DFT results

[HSE06] luzonite-type Ga₀.₇₅Al₀.₂₅As, carbon interstitial (Cᵢ), chemically ordered alloy: nearest-neighbour C–As distance, charge state +1 = 1.79 angstrom, nearest-neighbour C–As distance, charge state 0 = 1.84 angstrom, nearest-neighbour C–As distance, charge state -1 = 1.91 angstrom, nearest-neighbour C–Ga distance, charge state -2 = 1.96 angstrom
[HSE06] ordered Ga₀.₈₇₅Al₀.₁₂₅As (F4̄3m), substitutional carbon impurity at the gallium site (CGa), ordered alloy, Wyckoff position 4a, coordinated by 4 As at an average distance of 2.46 Å: nearest-neighbour C–As distance, charge state +1 = 2.10 angstrom, distance of the C atom from the lattice site, charge +1 = 0.02 angstrom, nearest-neighbour C–As distance, charge state 0 = 2.12 angstrom, distance of the C atom from the lattice site, charge 0 = 0.01 angstrom, nearest-neighbour C–As distance, charge state -1 = 1.98 angstrom, distance of the C atom from the lattice site, charge -1 = 1.09 angstrom